Task: estimate the HSE06 with spin-orbit coupling result for rhombohedral CsTe$_2$O$_6$ in R$\bar{3}$m.
Answer: minimum direct gap minus fundamental gap from HSE06 with spin-orbit coupling 0.02 eV and decrease in the HSE06 bandgap on including SOC 0.00 eV

Task: estimate the HSE06 with spin-orbit coupling result for orthorhombic SiS in Pnma.
Answer: minimum direct gap minus fundamental gap from HSE06 with spin-orbit coupling 1.03 eV and decrease in the HSE06 bandgap on including SOC 0.00 eV

Task: estimate the HSE06 with spin-orbit coupling result for Ga1 Na1 Te2 in No. 122.
Answer: minimum direct gap minus fundamental gap from HSE06 with spin-orbit coupling 0.00 eV and decrease in the HSE06 bandgap on including SOC 0.20 eV